## iron(II,III) oxide (Fe<sub>3</sub>O<sub>4</sub>) [C2/m]
r2SCAN+U results
net spin moment: 0.86 μ_B/atom
observed: Fe3O4 (Fd-3m): saturation moment per atom 0.571 μB (0 K)

## SrIr<sub>3</sub>Cu<sub>2</sub> [P6/mmm]
r²SCAN results
net spin moment: 0.00 μ_B/atom

## ScMoF<sub>6</sub> [R-3]
r2SCAN+U results
remark: the magnetic order is undecided
net spin moment: 0.00 μ_B/atom

## SrReF<sub>6</sub> [Fm-3m]
r²SCAN results
net spin moment: 0.00 μ_B/atom

## LaPdP [P6<sub>3</sub>/mmc]
GGA-PBE results
net spin moment: 0.00 μ_B/atom

## TlTi5Te3 [Cm]
GGA-PBEsol results
net spin moment: 0.00 μ_B/atom

## Lu<sub>2</sub>Cu<sub>3</sub>In [P6<sub>3</sub>/mmc]
r²SCAN results
net spin moment: 0.00 μ_B/atom

## Mn<sub>16</sub>Ge<sub>9</sub> [I4/mmm]
r²SCAN results
net spin moment: 0.00 μ_B/atom

## V<sub>3</sub>O<sub>4</sub> [Imma]
r2SCAN+U results
net spin moment: 0.26 μ_B/atom

## La4O4Se3 [C2/m]
r2SCAN+D4 results
net spin moment: 0.00 μ_B/atom

## CeNb<sub>3</sub>O<sub>9</sub> [I4mm]
r²SCAN results
net spin moment: 0.00 μ_B/atom

## cesium zinc trifluoride (CsZnF<sub>3</sub>) [R-3m]
GGA-PBE results
net spin moment: 0.00 μ_B/atom

## Rb<sub>2</sub>RaF<sub>4</sub> [Pbam]
r²SCAN results
net spin moment: 0.00 μ_B/atom

## Rh<sub>2</sub>CdPb<sub>2</sub> [P4/mbm]
r²SCAN results
net spin moment: 0.00 μ_B/atom

## YMg2Al [Cmcm]
GGA-PBE results
net spin moment: 0.00 μ_B/atom

## LiLaTa<sub>2</sub>O<sub>7</sub> [I-4m2]
HSE results
net spin moment: 0.00 μ_B/atom